MgHf4Rh5 (P4/mmm)
functional: r2SCAN meta-GGA
color coordinate L*: 70
a* coordinate in CIELAB color space: 6
CIELAB b*: 8
CIELAB chroma C*: 10

La2Pd6GaB (#59)
functional: r2SCAN meta-GGA
color coordinate L*: 75
a* coordinate in CIELAB color space: 0.00
CIELAB b*: 3
CIELAB chroma C*: 3

Ca2CoIr3 (#166)
functional: r2SCAN meta-GGA
color coordinate L*: 85
a* coordinate in CIELAB color space: -2
CIELAB b*: 1
CIELAB chroma C*: 2

Tl4OTe (P21/m)
functional: r²SCAN+rVV10
color coordinate L*: 71
a* coordinate in CIELAB color space: -3
CIELAB b*: -1
CIELAB chroma C*: 3

Mg2Pd5Pt5 (#12)
functional: r2SCAN meta-GGA
color coordinate L*: 86
a* coordinate in CIELAB color space: 0.00
CIELAB b*: 4
CIELAB chroma C*: 4

Au2Zn (#139)
functional: r2SCAN meta-GGA
color coordinate L*: 91
a* coordinate in CIELAB color space: -1
CIELAB b*: 12
CIELAB chroma C*: 12

CuAuSb3 (#188)
functional: r2SCAN meta-GGA
color coordinate L*: 90
a* coordinate in CIELAB color space: -1
CIELAB b*: 7
CIELAB chroma C*: 7

CaPd6Zn5 (#65)
functional: r2SCAN meta-GGA
color coordinate L*: 79
a* coordinate in CIELAB color space: 4
CIELAB b*: 9
CIELAB chroma C*: 9

CaAgZn2Ga2 (#164)
functional: r2SCAN meta-GGA
color coordinate L*: 83
a* coordinate in CIELAB color space: -1
CIELAB b*: 5
CIELAB chroma C*: 5

BaCuBi2 (#129)
functional: r²SCAN+rVV10
color coordinate L*: 62
a* coordinate in CIELAB color space: 13
CIELAB b*: -11
CIELAB chroma C*: 17

ScAu5 (P-62m)
functional: r2SCAN meta-GGA
color coordinate L*: 73
a* coordinate in CIELAB color space: 3
CIELAB b*: 1
CIELAB chroma C*: 3

PaPuSe4 (#123)
functional: r²SCAN+rVV10
color coordinate L*: 68
a* coordinate in CIELAB color space: 2
CIELAB b*: 9
CIELAB chroma C*: 9

YSc2Ni4Si4 (Immm)
functional: r2SCAN meta-GGA
color coordinate L*: 75
a* coordinate in CIELAB color space: -2
CIELAB b*: 1
CIELAB chroma C*: 2

FeNi2Al3 (#123)
functional: r2SCAN meta-GGA
color coordinate L*: 77
a* coordinate in CIELAB color space: -4
CIELAB b*: 13
CIELAB chroma C*: 14

RhPt5Zn4 (#123)
functional: r2SCAN meta-GGA
color coordinate L*: 82
a* coordinate in CIELAB color space: 0.00
CIELAB b*: 3
CIELAB chroma C*: 3

Rh4PdBe5 (#123)
functional: r2SCAN meta-GGA
color coordinate L*: 77
a* coordinate in CIELAB color space: 7
CIELAB b*: 7
CIELAB chroma C*: 10

LaMnRuC2 (I-4m2)
functional: r2SCAN meta-GGA
color coordinate L*: 76
a* coordinate in CIELAB color space: 0.00
CIELAB b*: 4
CIELAB chroma C*: 4

AuZn8 (#139)
functional: r2SCAN meta-GGA
color coordinate L*: 95
a* coordinate in CIELAB color space: -2
CIELAB b*: 6
CIELAB chroma C*: 6

Y4NiTe2Se (#10)
functional: r²SCAN+rVV10
color coordinate L*: 61
a* coordinate in CIELAB color space: 3
CIELAB b*: -1
CIELAB chroma C*: 3

SnTeSe (#62)
functional: r²SCAN+rVV10
color coordinate L*: 71
a* coordinate in CIELAB color space: 4
CIELAB b*: -3
CIELAB chroma C*: 5

Ba3Lu2O7 (I4/mmm)
functional: r2SCAN meta-GGA
color coordinate L*: 46
a* coordinate in CIELAB color space: 24
CIELAB b*: 44
CIELAB chroma C*: 50

YPd6As4 (#187)
functional: r2SCAN meta-GGA
color coordinate L*: 72
a* coordinate in CIELAB color space: 6
CIELAB b*: 3
CIELAB chroma C*: 6

Ba2IrCu (#38)
functional: r2SCAN meta-GGA
color coordinate L*: 72
a* coordinate in CIELAB color space: -2
CIELAB b*: -5
CIELAB chroma C*: 5

Y4RhIn (#216)
functional: r2SCAN meta-GGA
color coordinate L*: 77
a* coordinate in CIELAB color space: -3
CIELAB b*: -4
CIELAB chroma C*: 5